PET-MAD-S 1.6 (machine-learned potential) predicts that CsGaSe2 [C2/c, No. 15] has a formation energy of -1.2 eV per atom.
PET-OMat-S (machine-learned potential) predicts that TaNbCSe2 [Cm, No. 8] (remark: doubtful: it includes the strain energy of another functional's geometry) has a formation energy of -0.8 eV per atom.
rev-vdW-DF2 predicts that a sheet of PtPdTe3S [P3m1] (1 layer) has a formation energy of -0.2 eV per atom.
DFT (r2SCAN) predicts that MgZrN2 [I41/amd] has a formation energy of -1.6 eV per atom.
DFT (LDA) predicts that Mo2Ga2C [P63/mmc, No. 194] (remark: doubtful: it includes the strain energy of another functional's geometry) has a formation energy of -0.2 eV per atom.
r2SCAN+D3(BJ) predicts that a free-standing 2D crystal of 6H-lead iodide (1-layer) has a formation energy of -0.9 eV per atom.
r2SCAN+rVV10 gives MgBeCd2Te4 [Cm] a formation energy of -0.6 eV per atom.
DFT (PBEsol) gives Sr2CdBiSb [Cmc21, No. 36] a formation energy of -0.8 eV per atom.
DFT (PBEsol) predicts that Ca2Ru3O10 [C2/m, No. 12] has a formation energy of -1.6 eV per atom.
vdW-DF predicts that Na2PdZnO4 [P2/m, No. 10] has a formation energy of -1.4 eV per atom.
DFT (PBEsol) gives Nb4PdPt3Ge4 [Pm, No. 6] a formation energy of -0.6 eV per atom.
DFT (PBEsol) gives SrLa2ZrO6 [R3, No. 146] a formation energy of -3.4 eV per atom.